Calculated properties

Hf$_{3}$Sn (Pm$\bar{3}$n) by rev-vdW-DF2 → lowest zone-center optical phonon frequency (negative if imaginary) 68.52 cm-1
ReRh2 (Cmcm), at 5 GPa by PBEsol → lowest zone-center optical phonon frequency (negative if imaginary) 107.2 cm-1
Y3AuZn2 (P4/mmm) by HSE06 → lowest zone-center optical phonon frequency (negative if imaginary) 64.50 cm-1
Au$_{2}$Al (C2/m) by r²SCAN → lowest zone-center optical phonon frequency (negative if imaginary) 47.82 cm-1
ordered Sr$_{0.5}$Ca$_{0.5}$Rh$_{2}$Sn$_{2}$ (Cmmm), +3% axial strain in the [001] direction by HSE06 → lowest zone-center optical phonon frequency (negative if imaginary) 56.53 cm-1
A15 V$_{3}$As (Pm$\bar{3}$n) by HSE06 → lowest zone-center optical phonon frequency (negative if imaginary) 139.5 cm-1
SrMnF$_{6}$ (R$\bar{3}$m) by PET-OMat-S (machine-learned potential) → lowest zone-center optical phonon frequency (negative if imaginary) 61.20 cm-1
wurtzite zinc monosulfide by PBEsol → lowest zone-center optical phonon frequency (negative if imaginary) 69.07 cm-1, mean κ$_{lat}$ (T = 300 K) 41.76 W/mK, phonon thermal conductivity perpendicular to the c-axis at 300 K 41.34 W/mK, lattice thermal conductivity parallel to c (300 K) 42.62 W/mK, lattice thermal conductivity (κ$_{xx}$ + κ$_{yy}$ + κ$_{zz}$)/3 at 300 K with one isotope per element 47.27 W/mK [measured: ZnS (cubic, F-43m): thermal conductivity = 27 W/(m K) (single crystal, undoped); ZnS (phase not stated): thermal conductivity = 27 W/(m K) (grade ZnS(m)); ZnS (wurtzite, P63mc): thermal conductivity = 27 W/(m K) (in the basal plane)]
BiScS$_{3}$ (P2$_{1}$/m) by PBEsol → lowest zone-center optical phonon frequency (negative if imaginary) 43.34 cm-1, average high-frequency dielectric constant 9.009, n$_{∞}$ (orientational average) 3.002
Pb5SnS5Te (P3m1), -2% biaxial strain in the (11-20) plane by r2SCAN+rVV10 → lowest zone-center optical phonon frequency (negative if imaginary) 21.95 cm-1
TaNiAs (P$\bar{6}$2m) by MACE-MPA-0 (machine-learned potential) → lowest zone-center optical phonon frequency (negative if imaginary) 71.92 cm-1
ScW (P4/nmm) by r²SCAN → lowest zone-center optical phonon frequency (negative if imaginary) 113.3 cm-1, e-ph resistivity at 300 K (I ∥ ab) 16.89 μΩ-cm, c-axis electron-phonon resistivity at 300 K 51.04 μΩ-cm, e-ph coupling constant 0.245, electron mean free path at 300 K 8.033 nm
Ga$_{2}$CO (R$\bar{3}$m) by r²SCAN → lowest zone-center optical phonon frequency (negative if imaginary) 59.83 cm-1
Cu3Ti-type Cu$_{3}$Sn, (010) in-plane biaxial strain of -2.4% by MACE-MPA-0 (machine-learned potential) → lowest zone-center optical phonon frequency (negative if imaginary) 93.25 cm-1
ZnGa$_{4}$P$_{4}$S (R3m) by PBEsol → lowest zone-center optical phonon frequency (negative if imaginary) 54.60 cm-1, average high-frequency dielectric constant 9.695, n$_{∞}$ (orientational average) 3.114
K$_{2}$GaF$_{5}$ (P4/mmm) by r²SCAN → lowest zone-center optical phonon frequency (negative if imaginary) 75.25 cm-1, average high-frequency dielectric constant 1.879, n$_{∞}$ (orientational average) 1.371, birefringence Δn (n$_{e}$ − n$_{o}$) 0.026
ordered Cd$_{0.25}$Mg$_{0.75}$S (Pmm2) by PBEsol → lowest zone-center optical phonon frequency (negative if imaginary) 57.34 cm-1, average high-frequency dielectric constant 4.552, n$_{∞}$ (orientational average) 2.134
GaAl$_{2}$BAs$_{4}$ (Amm2) by GFN1-xTB (tight binding) → lowest zone-center optical phonon frequency (negative if imaginary) 16.28 cm-1
GdScO3 (Pnma), +3% uniaxial strain along [100], other dimensions held by HSE06 → lowest zone-center optical phonon frequency (negative if imaginary) 80.00 cm-1
ScSnTe (P4/nmm) by PET-OMat-S (machine-learned potential) → lowest zone-center optical phonon frequency (negative if imaginary) 28.35 cm-1
Ga$_{2}$AlBAs$_{4}$ (P3m1) by GFN1-xTB (tight binding) → lowest zone-center optical phonon frequency (negative if imaginary) 33.13 cm-1
TiMoGe (I4/mmm) by MACE-MPA-0 (machine-learned potential) → lowest zone-center optical phonon frequency (negative if imaginary) 111.2 cm-1
In2Ga3AsSb4 (Imm2) by r²SCAN → lowest zone-center optical phonon frequency (negative if imaginary) 38.87 cm-1, mean κ$_{lat}$ (T = 300 K) 12.28 W/mK, lattice thermal conductivity (κ$_{xx}$ + κ$_{yy}$ + κ$_{zz}$)/3 at 300 K with one isotope per element 12.40 W/mK
ordered Hg$_{0.2}$Zn$_{0.8}$Se$_{0.2}$Te$_{0.8}$ (Cm), (001) in-plane biaxial strain of -0.75% by PET-OMAD-S (machine-learned potential) → lowest zone-center optical phonon frequency (negative if imaginary) 22.60 cm-1